an O vacancy with added N near the interface of amorphous HfO2 on amorphous In3GaZn2O8 (6.4 Å into the amorphous In3GaZn2O8 from interface 1) was studied in TASK (remark: one site in one model; shallow levels aren't counted; the defect moves or rebonds away from this site; includes a wider rearrangement of the stack; a more oxidized form may be more stable; its depth differs with its charge), where its thermodynamically stable charge state with E_F at the valence band maximum of amorphous In3GaZn2O8 equals 5 e. Within HISS, interstitial O atom in the vicinity of the a-Al2O3/a-In3GaZn2O8 interface (5.6 Å into the amorphous Al2O3 from interface 1, bonded to 1 Al + 1 O at charge 0, bonded to 3 Al at charge -2) (remark: one site in one model; shallow levels aren't counted) is found to have a thermodynamically stable charge state with E_F at the valence band maximum of amorphous In3GaZn2O8 of 0.00 e and a stable defect charge for the Fermi level at the bottom of the conduction band of amorphous In3GaZn2O8 of -2 e.